Formula	Space group	System	Method	Result
La3Co2Zn4	C2/m	-	r2SCAN meta-GGA	cell volume per atom 21.9 A^3/atom
monoclinic In5Np2Cl12	C2/m, #12	-	r²SCAN+U	cell volume per atom 29.2 A^3/atom
rhombohedral CaScSe2	R-3m, #166	-	r2SCAN meta-GGA	unscreened Drude ħω_p 3.95 eV; lowest principal unscreened plasma frequency 3.17 eV; lowest plasmon energy ħω_pl 1.79 eV; optical transparency window width ΔE above the plasmon 0.00 eV; solar absorptance at zero transmittance 63 %; luminous transmittance T_lum for a 10 nm thin film 82 %
tetragonal NiCuZn2	P4/mmm, #123	-	r2SCAN meta-GGA	DOS at the Fermi level 0.42 per eV per atom
rhombohedral TbAl3 (terbium trialuminide)	R-3m, #166	-	r2SCAN meta-GGA	plasma energy 4.20 eV; root-mean-square Fermi velocity 6.58 ×10⁵ m/s; product of resistivity and mean free path 19.2 ×10⁻¹⁶ Ω m²; plasma frequency along the direction where it is lowest 4.16 eV; maximum plasma frequency 4.30 eV; ρλ product along the best axis 18.9 ×10⁻¹⁶ Ω m²
monoclinic AlPSe	C2/m, #12	-	r²SCAN+rVV10	Al 3p electron count per atom (filled states) 1.7; P 3p electron count per atom (filled states) 3.5; centroid of the occupied P 3p PDOS (E_VBM = 0) -3.24 eV; Se 4p electron count per atom (filled states) 4.5; centroid of the occupied Se 4p PDOS (E_VBM = 0) -3.61 eV
monoclinic Ag2SeCl	P21/c, #14	-	HSE06 hybrid DFT	theoretical energy band gap 1.38 eV
monoclinic C4H3N5O3	P21/c, #14	-	r²SCAN+rVV10	ΔE_hull 561 meV per atom; crystal binding energy relative to isolated atoms 4.71 eV per atom; theoretical density 1.83 g/cm³
Cu2AsS3	Cmc21	-	r2SCAN meta-GGA	rigidity modulus 17.2 GPa; tensile modulus 47.3 GPa; Poisson coefficient 0.37; theoretical density 4.19 g/cm³; B 60.5 GPa; elastic anisotropy (universal index) 2.4
orthorhombic ScZn2Ga3	Cmmm, #65	-	r2SCAN meta-GGA	interband imaginary permittivity ε″ at 3 eV 20; interband imaginary permittivity ε″ at 5 eV 6.5
CaY2Ag2	P4/mbm	-	r2SCAN meta-GGA	distance between the nearest yttrium and silver atoms 3.09 Å; distance between the nearest calcium and silver atoms 3.30 Å
monoclinic Co2PdSn4Se12	C2/m, #12	-	r²SCAN+rVV10	⟨q_Bader⟩(Co) 0.60 e; ⟨q_Bader⟩(Pd) 0.13 e; ⟨q_Bader⟩(Sn) 1.31 e; ⟨q_Bader⟩(Se) -0.55 e
cubic WFe2	Fd-3m, #227	-	r2SCAN meta-GGA	shortest Fe–Fe distance 2.39 Å; distance between the nearest tungsten and iron atoms 2.80 Å
trigonal Ta2CTe2	P-3m1, #164	-	r²SCAN+rVV10	resistivity × MFP, worst axis 194 ×10⁻¹⁶ Ω m²
hexagonal Mg7Ga4	P-6m2, #187	-	r2SCAN meta-GGA	Ga-4s N(EF) per eV per Ga atom 0.055; Ga-4p N(EF) per eV per Ga atom 0.54
monoclinic AgZn2In2	C2/c, #15	-	r2SCAN meta-GGA	unscreened Drude ħω_p 7.24 eV; lowest principal unscreened plasma frequency 6.33 eV; lowest plasmon energy ħω_pl 10.54 eV; plasmonic quality factor −ε1/ε2 at 633 nm 1.2; solar absorptance at zero transmittance 18 %; luminous transmittance T_lum for a 10 nm thin film 16 %
monoclinic Sr6Bi2PN	P21/c, #14	-	r²SCAN+rVV10	m*h,b 0.48 m_0; hole effective mass mh* at 8° from [001] 0.62 m_0; mh at 8° to the (100) plane normal 0.74 m_0
orthorhombic La4GaCBi	Cmcm, #63	-	r2SCAN meta-GGA	Re εr at 633 nm wavelength 5.2; imaginary part of the relative permittivity at 633 nm 15
tetragonal Y4Ir3Ag	P4/mmm, #123	-	r2SCAN meta-GGA	B 119 GPa
C24H14N2	P21	-	r²SCAN+rVV10	distance between the nearest carbon and hydrogen atoms 1.07 Å; shortest C–C distance 1.21 Å; distance between the nearest carbon and nitrogen atoms 1.32 Å
Y2Ru3Ir	P63/mmc	99Ru Mössbauer spectrum	r2SCAN meta-GGA	Ru Mössbauer isomer shift with respect to ruthenium metal 0.14 mm/s; quadrupole coupling eQV_zz at the Ru site 0.10 mm/s; EFG tensor eigenvalue Vzz for Ru 1.26 ×10²¹ V/m²; Ru quadrupolar asymmetry parameter ηQ 0.92
triclinic C15H10Br4N2	P-1, #2	-	r²SCAN+rVV10	C 2p electron count per atom (filled states) 2.7; centroid of the occupied C 2p PDOS (E_VBM = 0) -5.25 eV; H 1s electron count per atom (filled states) 0.7; centroid of the occupied H 1s PDOS (E_VBM = 0) -5.63 eV; N 2p electron count per atom (filled states) 2.9; centroid of the occupied N 2p PDOS (E_VBM = 0) -6.50 eV
Ta2PtS6	C2/m	-	r²SCAN+rVV10	46 component of the elastic stiffness tensor in Voigt notation -3.7 GPa
NaTbSe2	R-3m	-	r²SCAN+rVV10	average QTAIM atomic volume of Na 9.5 Å3; average QTAIM atomic volume of Tb 16.8 Å3; average QTAIM atomic volume of Se 37.4 Å3
triclinic Zn3Cr4(PO4)6	P-1, #2	-	r²SCAN+U	45 component of the elastic stiffness tensor in Voigt notation 0.0 GPa; 46 component of the elastic stiffness tensor in Voigt notation 1.2 GPa; 56 component of the elastic stiffness tensor in Voigt notation 1.0 GPa
monoclinic C8H12Li2N2O13	P21/m, #11	-	r²SCAN+rVV10	C 2p electron count per atom (filled states) 2.1; centroid of the occupied C 2p PDOS (E_VBM = 0) -5.75 eV; O 2p electron count per atom (filled states) 4.8; centroid of the occupied O 2p PDOS (E_VBM = 0) -3.04 eV; N 2p electron count per atom (filled states) 3.3; centroid of the occupied N 2p PDOS (E_VBM = 0) -3.21 eV
tetragonal Cs2BaNp2S7	I4/mmm, #139	-	r²SCAN+rVV10	⟨q_Bader⟩(Cs) 0.82 e; ⟨q_Bader⟩(Ba) 1.57 e; ⟨q_Bader⟩(Np) 2.02 e; ⟨q_Bader⟩(S) -1.04 e
monoclinic Rb3Ac2USe6	C2/m, #12	-	r²SCAN+rVV10	distance between the nearest uranium and selenium atoms 3.00 Å; distance between the nearest actinium and selenium atoms 3.12 Å; distance between the nearest rubidium and selenium atoms 3.45 Å
rhombohedral Y4NS2	R-3m, #166	-	r2SCAN meta-GGA	resistivity × MFP, worst axis 71.9 ×10⁻¹⁶ Ω m²
Sc6Cu5Ge	Immm	-	r2SCAN meta-GGA	unscreened Drude ħω_p 3.70 eV; lowest principal unscreened plasma frequency 3.11 eV; lowest plasmon energy ħω_pl 13.13 eV; solar absorptance at zero transmittance 47 %; luminous transmittance T_lum for a 10 nm thin film 42 %; width of the hyperbolic region 0.00 eV
trigonal CsNaMnCl6	P312, #149	-	r²SCAN+U+rVV10	magnetisation μ0M 0.12 T
tetragonal CsMnIn2Cl5	I4/mcm, #140	-	r²SCAN+U+rVV10	ΔHf -1.47 eV per atom